Computed values

We ran r2SCAN molecular dynamics on the recoil ejection of TiF2 from the surface of (100) surface of TiN, initially bare, where 1.4 N per nm² are each replaced by 3 F (9.158 eV outward normal kick, whole TiF2 moiety with shared ligands, anchored by 4 Ti-N and 4 F-Ti bonds, Ti 1.79 Å below the highest atom, 0.71 nm² cell, 0 K, 1 trajectory) and found that its restoring force on TiF2 at 13.09 fs is 3.48 eV/Å, its restoring force on TiF2 at 23.87 fs is 4.36 eV/Å, its restoring force on TiF2 at 40.28 fs is 4.00 eV/Å, its restoring force on TiF2 at 59.06 fs is 1.73 eV/Å, its restoring force on TiF2 at 81.52 fs is 1.41 eV/Å and its restoring force on TiF2 at 106.78 fs is 0.70 eV/Å.